Formula, System, Method, Remark, Result
pristine (10-10) surface of wurtzite ZnO, "ordered monolayer of the carboxylic acid C5H10O2 (R-COOH → RCOO* + H*, R = butyl, H* on a surface anion)", r2SCAN+rVV10 on rev-vdW-DF2 geometries, this kind of calculation missed its lab check, "packing density with the lowest energy per molecule (out of 2.98, 3.98 and 4.47) 2.98 molecules/nm²"
bare (110) surface of RuAl, "ordered monolayer of the phosphonic acid C8H19O3P (R-PO(OH)2 → RPO3* + H2, R = octyl)", rev-vdW-DF2, "this kind of calculation missed its lab check; r2SCAN+rVV10's magnetism here may be an artefact; at one density or more, the molecules pull a cation off the surface, and may etch it", packing density with the lowest energy per molecule (out of 3.19 and 3.99) 3.19 molecules/nm²
bare α-Al2O3(1-102), "ordered monolayer of the carboxylic acid C7H6O2 (R-COOH → RCOO* + H*, R = phenyl, H* on a surface anion)", optB88-vdW on rev-vdW-DF2 geometries, this kind of calculation missed its lab check, packing density with the lowest energy per molecule (out of 2.74 and 4.11) 4.11 molecules/nm²
"Si(111), with one OH on each top Si atom", "ordered monolayer of the aminosilane C10H17NSi (O-H* + R-SiMe2(NMe2) → O-SiMe2R* + HNMe2, R = phenyl)", optB88-vdW on rev-vdW-DF2 geometries, "this kind of calculation missed its lab check; at one density or more, includes a rearrangement of the surface", "packing density with the lowest energy per molecule (out of 2.23, 2.61 and 3.13) 2.23 molecules/nm²"